Computed values

amorphous InGaZnO_x (In/Ga/Zn molar ratio 2/1/2), In atom (neighbours O at 2.11, 2.14, 2.15 and 2.30 Å; nearest metal Ga at 2.97 Å; 1.7 Å from the defect) with the most spin in its sphere at an O vacancy (charge +1; the missing O was bonded to 2 In and 1 Ga; nearest metals In at 1.7 Å, In at 2.1 Å, Ga at 2.1 Å, Ga at 3.2 Å and Zn at 3.4 Å)
functional: r²SCAN
remark: a learned potential made the glass; it may ionize in a larger cell; this form is never the stable one in HSE06
net s spin on the atom (in its PAW sphere): 0.080 electrons
net p spin on the atom (in its PAW sphere): 0.057 electrons
net d spin on the atom (in its PAW sphere): 0.009 electrons

monoclinic ZrO2 [P21/c], S on O's site, charge +2, on the O site with 3 Zr at 2.05 to 2.16 Å, atom: S with 1 O at 1.70 Å and 4 Zr at 2.52 to 3.33 Å, part of the defect
functional: PBEsol ΔSCF on r2SCAN geometries
remark: such values missed their lab check, which had only other elements
core-level S 2p binding-energy shift (relative to S on O's site at charge 0): 2.87 eV

gas-phase dissociation WF6(PMe3) → WF5(PMe3) + F
functional: r2SCAN-D4//ωB97X-D3(BJ)
remark: not checked against measurements
bond dissociation energy at 0 K: 4.36 eV

appearance of Ga⁺ from gas-phase GaH under electron impact (co-products: H + 2 e⁻)
functional: B2GP-PLYP-D3(BJ)//ωB97X-D3(BJ)
remark: not checked against measurements
thermochemical threshold energy at 0 K: 8.66 eV

reaction MoCpN(CO)* → MoCp(CO)* + N* on Mo(110)
functional: RPBE//rev-vdW-DF2
remark: this method puts whole depositions too far uphill; close to its periodic image, so may depend on the cell's size
reaction energy (each species adsorbed separately): 1.00 eV

amorphous Si3N4 with 4.3 NH2 and 4.3 NH per 100 Å² of surface, reaction CH3O3S* + H2 → MeSO3H + H* at a full inhibitor layer of methanesulfonic acid (bound by MeSO3H + NH2* → CH3SO3* + NH3; 3.4 per nm²), 10 Pa gas pressure, 1.16 nm² cell
functional: transition-state theory on ωB97M-V//r2SCAN+rVV10
remark: r2SCAN+rVV10 missed its lab check on layers' densities and losses; its edge-sharing tetrahedra may be unusually reactive; one patch of a glass that a learned potential made; the slab has a lower form
Arrhenius activation energy of the reaction from the adsorbed state (250 °C): 2.28 eV
log10 of the rate constant of the reaction from the adsorbed state in s⁻¹ (250 °C): -12.4
log10 of the reverse rate constant in s⁻¹ (250 °C): -0.2
Arrhenius activation energy of desorption of the gaseous product (250 °C): 0.60 eV
log10 of the rate constant of desorption of the gaseous product in s⁻¹ (250 °C): 10.3
log10 of the reaction probability per collision (250 °C): -25.2

V_O+H complex in a-InZnO with In:Zn = 2:1, site mean
functional: HSE
remark: a learned potential made the glass; not checked against measurements; leaves out levels buried in the valence band, so may be too shallow; some of its traps are shallow in r2SCAN, and may ionise in a larger cell
filled Kohn-Sham defect level relative to the conduction band minimum (charge -1): -0.49 eV

YF3(010) surface, reaction Y* + F* + SiCl4(g) → YCl* + SiFCl3(g) at a top Y atom (originally bonded to 8 F), 1.66 nm² supercell
functional: r2SCAN+rVV10
remark: not checked against measurements
reaction energy of the ligand's uptake: -0.43 eV

InPtLa [P-62m], r2SCAN-relaxed structure
functional: GGA-PBEsol
ballistic conductance per area (across the (0001) plane): 0.475 ×10¹⁵ S/m²
ballistic conductance per area (across the (10-10) plane): 0.338 ×10¹⁵ S/m²
ballistic conductance per area (across the (11-20) plane): 0.337 ×10¹⁵ S/m²
ballistic conductance per area (across the (10-11) plane): 0.452 ×10¹⁵ S/m²

tetragonal BTO [P4mm], H in an interstitial position
functional: HSE
remark: the perfect host is probably unstable at 0 K; a lower state may be missing
highest stable charge: 1 e
lowest stable charge: 0.00 e

alpha-quartz SiO2 [P3221], N on O's site next to Sn on Si's site, charge 0, spin 1/2, about C1 symmetry, nucleus: Sn with 3 O at 1.91 to 1.92 Å and 1 N at 1.99 Å, part of the defect, 1.99 Å from the atom with the most spin
functional: DD-PBE0 on HSE06 geometries
remark: the isotropic part lacks core polarization
isotropic ¹¹⁹Sn hyperfine coupling a: 538 MHz
axial ¹¹⁹Sn hyperfine coupling b (A∥ = a + 2b): -14.7 MHz

Ru substituting for Ti at the (011) twin boundary in C54 TiSi2, solute coverage 0.88 nm⁻², axes a < b < c
functional: RPBE
remark: not checked against measurements; the solute's site lies off the boundary plane
segregation energy from the same sort of site in bulk TiSi2 (negative if bound) (most stable site): 0.09 eV